When Ru7Rh2Ni [No. 156] (-1.5% biaxial strain in the (0001) plane) is calculated with HSE06 hybrid DFT, the volume is 13 Å³ per atom.